Computed values

Compound; Symmetry; Functional; Result
KBS4O12Cl4; Cc; r2SCAN; "first-neighbor distance r(S–O) 1.42 angstrom; first-neighbor distance r(B–O) 1.46 angstrom; first-neighbor distance r(S–Cl) 2.01 angstrom; first-neighbor distance r(K–O) 2.69 angstrom"
Ag2HgGeSe2S2; Fmm2; r2SCAN+rVV10; "first-neighbor distance r(Ge–S) 2.24 angstrom; first-neighbor distance r(Ge–Se) 2.37 angstrom; first-neighbor distance r(Ag–S) 2.50 angstrom; first-neighbor distance r(Hg–S) 2.63 angstrom"
lanthanum europium hydride La2EuH8; Immm; r2SCAN; "first-neighbor distance r(Eu–H) 2.36 angstrom; shortest H–H distance 2.36 angstrom; first-neighbor distance r(La–H) 2.38 angstrom"
FrK(ClO4)2; R-3m; r2SCAN; "first-neighbor distance r(Cl–O) 1.45 angstrom; first-neighbor distance r(K–O) 2.77 angstrom; first-neighbor distance r(Fr–O) 3.39 angstrom"